Simulation summary

formula  system  theory  remark  solute segregation energy, referenced to a substitutional site in bulk W (negative values favour segregation) [eV]
Cu-doped Σ3 (111)[1$\bar{1}$0] symmetric tilt grain boundary in bcc W  substituting on the most open W site, one solute atom per 0.70 nm²  r2SCAN meta-GGA  this method missed its lab check  -0.45